Task: estimate the r²SCAN+rVV10 result for LiBiSnS4 [P4/nnc].
Answer: magnetic moment per atom 0.00 μB/atom

Task: estimate the r²SCAN result for CrMnSi<sub>4</sub> [C222] (remark: the magnetic order is undecided).
Answer: energy by which FM order is favored over the best competing order 0.0 meV per magnetic atom

Q: What does r²SCAN give for OsRuW [Cmcm]?
A: The shear modulus is 169 GPa and the Young's modulus of elasticity is 437 GPa.

Q: What does r²SCAN give for B<sub>2</sub>O<sub>3</sub> [I2<sub>1</sub>3]?
A: The shear modulus is 1 GPa and the Young's modulus of elasticity is 1 GPa.
Experiment gives B2O3 (amorphous) a shear modulus of 6.8 GPa (glass, listed for glass transition range) and a Young's modulus of 17 GPa.

Q: What does r²SCAN give for AlMo3O8 [P-1]?
A: The enthalpy of formation is -2.33 eV/atom.

Q: What does PBEsol give for ZrPtSn [F-43m]?
A: The magnetic moment per atom is 0.00 μB/atom.

Task: estimate the r²SCAN+U result for Mn2Ga3CrO8 [R-3m] (remark: the magnetic order is undecided).
Answer: site magnetic moment (max.) 4.05 μ_B, net magnetization 0.23 T and energy by which FM order is favored over the best competing order -20 meV per magnetic atom

Task: estimate the HSE06 result for SrTa2N4 [Pnma].
Answer: average volume per atom 12.4 A^3/atom

Task: estimate the r²SCAN+rVV10 result for NaGaTe2 [I-42d].
Answer: magnetic moment per atom 0.00 μB/atom

Task: estimate the r²SCAN result for CaPd<sub>6</sub>Sb<sub>6</sub>Sr<sub>2</sub>Ti<sub>3</sub> [Fdd2].
Answer: crystallographic density D<sub>x</sub> 7.07 g/cc, signed distance to the hull of all other phases (positive above) 43 meV atom⁻¹ and cohesive energy E<sub>c</sub> 4.10 eV/atom

Q: What does strained cells' levels (r²SCAN, without spin-orbit coupling) give for AuCuSiTe<sub>4</sub>Zn [I-4] (temperature: 300, bands: hse06, carriers: electrons, doping: 19)?
A: The deformation potential Ξ of the conduction band is 5.3 eV.

Q: What does r²SCAN give for Sc2AsS [R-3m]?
A: The enthalpy of formation is -1.87 eV/atom.